Calculated properties

Crystal  Space group  System  Method  Result
HfO$_3$Tl$_2$  #11  -  r²SCAN  Debye average elastic wave velocity (v$_m$) 1.37 km s⁻¹; longitudinal sound velocity along the fastest direction 3.28 km s⁻¹; speed of the slowest acoustic mode in its slowest direction 0.90 km s⁻¹; polycrystalline acoustic impedance 19.5 MRayl; Cahill–Watson–Pohl κ$_L$,min at T = 300 K 0.35 W/(m K)
AlLiSb$_2$Se$_2$Sr$_3$  #160  -  r2SCAN+rVV10  net spin moment 0.00 μ_B/atom
LiN$_4$Ta$_3$  #164  -  r²SCAN  net spin moment 0.00 μ_B/atom
B2 IrAl  Pm-3m  (221) surface  r²SCAN  work function Φ 4.83 eV